When GaAl3S4 (I-42m) is calculated with MACE-MPA-0 (machine-learned potential), the E_f is -0.42 eV atom⁻¹.

We ran DFT (r2SCAN) on YGa2N3 (P21/m) and found that its E_f is -0.74 eV atom⁻¹.

When RhCo (P3m1) is calculated with DFT (PBE) (remark: not the ground state), the E_f is 0.07 eV atom⁻¹.

When GaLuO3 (R3c) is calculated with AM05, the E_f is -2.69 eV atom⁻¹.

When FePtGa2 (P4/mmm) is calculated with SCAN (remark: doubtful: it includes the strain energy of another functional's geometry), the E_f is -0.28 eV atom⁻¹.

We ran DFT (PBEsol) on SrHg2CO (P3m1) and found that its E_f is -0.13 eV atom⁻¹.

When NbReB (Fmmm) is calculated with DFT-LDA (remark: doubtful: it includes the strain energy of another functional's geometry), the E_f is -0.38 eV atom⁻¹.

We ran RPBE on InGaAlSb3 (P3m1) (remark: doubtful: it includes the strain energy of another functional's geometry) and found that its E_f is -0.16 eV atom⁻¹.